| compound | theory | remark | ΔE of reaction with adsorbates at infinite separation [eV] |
|---|---|---|---|
| Langmuir–Hinshelwood step cyclo[C(C(CH)(CH2))CCHC(CH2)CHCH](a) + O(a) → cyclo[C(C(C)(CH2))CCHC(CH2)CHCH](a) + OH(a) over Ru(10-15) | r2SCAN+rVV10//rev-vdW-DF2 | not checked against measurements | 0.23 |